When ZnPbP2 [Aem2] is calculated with r2SCAN meta-GGA, the volume is 23.9 Å³ per atom.
When Zr3In2S6 [C2/m] is calculated with r2SCAN meta-GGA, the volume is 23.9 Å³ per atom.
When Ca2Zn4AlGa3 [C222] is calculated with PET-OMat-S (machine-learned potential), the volume is 19.5 Å³ per atom.
When Cu3AsTe4 [Pmn21] (-1.5% biaxial strain in the (001) plane) is calculated with PET-OMat-S (machine-learned potential), the volume is 26.7 Å³ per atom.